Calculated properties

1. (0001) rhombohedral AgCu3O2 surface (space group R-3m), film thickness 6.1 Å: HSE06 EA 4.06 eV
2. (11-20) rhombohedral ordered Cs0.5Rb0.5I surface (space group R-3m), film thickness 5.4 Å: HSE06@PBE EA 1.51 eV
3. (100) orthorhombic GeSi2 surface (space group Imm2), 7.8 Å thick hydrogen-passivated film: LDA EA 3.63 eV
4. (001) monoclinic ordered Ge0.4Si0.6 surface (space group C2/m), 10.6 Å thick hydrogen-passivated film: PBEsol EA 3.70 eV
5. (11-20) trigonal Al2CS surface (space group P3m1), film thickness 6.9 Å: PBE EA 3.32 eV
6. orthorhombic tin(II) oxide (space group Pmn21), 2D sheet, number of layers: 1: r2SCAN+rVV10 EA 2.81 eV; vs experiment: SnO (P4/nmm): electron affinity 3.8 eV (printed film about 4 nm thick, UPS)
7. (010) monoclinic MgCd2ZnTe4 surface (space group Cm), film thickness 11.5 Å: MS2 EA 3.69 eV
8. (100) tetragonal YSc2InN4 surface (space group I-4m2), film thickness 11.6 Å: PW91 EA 2.50 eV